Calculated properties

We ran RPBE on Ru substituting for Rh at the Σ3 (112)[1-10] symmetric tilt grain boundary in CsCl-type RhAl (one solute atom per 0.87 nm²) (remark: not checked against measurements) and found that its energy change on moving the solute from a substitutional site in bulk RhAl to the most stable segregation site is 0.16 eV.